At the PBE level, ThC4 [#12] (compare: mixture) shows a band gap in PBE of 0.00 eV.
According to PBE, FeSi-type PtGa (compare: structure) has a band gap in PBE of 0.00 eV. When it is measured, the band gap is 0 eV (B20, a metal, no gap).
According to PBE, InBi (indium monobismuthide) [#129] (compare: structure) has a band gap in PBE of 0.00 eV.